When cubic CaTiO3 (space group Pm-3m) is calculated with LDA, the theoretical band gap is 1.9 eV. When CaTiO3 (perovskite, Pnma) is measured, the band gap is 3.5 eV (approximate).